| crystal | symmetry | system | theory | result |
|---|---|---|---|---|
| PtSnO | R-3m | - | r2SCAN+rVV10 | net spin moment 0.00 μ_B/atom |
| Zn3WO5 | P-62m | - | r²SCAN | net spin moment 0.00 μ_B/atom |
| Ba2V3(BF4)F18 | R3 | start: r²SCAN | G0W0 from r2SCAN | lowest direct QP gap from one-shot GW starting from r2SCAN 8.04 eV; r2SCAN-based G0W0 direct–fundamental gap difference 0.00 eV |
| MoMn5C2 | Cmmm | (100) surface | r²SCAN | surface energy 1.23 J m-2 |